AgPbI3 (Cmcm) was studied in AM05, where its hole conductivity effective mass (directional harmonic mean) equals 0.556 m₀. Within r2SCAN meta-GGA, Ca2AsI (#156) ([0001]–[1-100] shear strain: +2.25%) (remark: doubtful) is found to have a hole conductivity effective mass (directional harmonic mean) of 1.085 m₀. Within MS1, Mg2Zn3S5 (#119) (fixed Mg2Cd3S5 cell) is found to have a hole conductivity effective mass (directional harmonic mean) of 0.559 m₀. Ar (Im-3m) (at 2 GPa) was studied in TASK (remark: doubtful), where its hole conductivity effective mass (directional harmonic mean) equals 2.454 m₀. Within rev-vdW-DF2, Mg2Al2Se3Te2 (P-3m1) is found to have a hole conductivity effective mass (directional harmonic mean) of 0.589 m₀. auric chloride (#14) was studied in DFT-LDA (remark: doubtful), where its hole conductivity effective mass (directional harmonic mean) equals 2.648 m₀. Within DFT-LDA, Rb2HgSnSe4 (I-42m) (on the lattice of K2HgSnSe4) is found to have a hole conductivity effective mass (directional harmonic mean) of 0.534 m₀. Pb2HfZrO6 (#123) (fixed Pb2HfTiO6 cell) was studied in rSCAN, where its hole conductivity effective mass (directional harmonic mean) equals 0.447 m₀.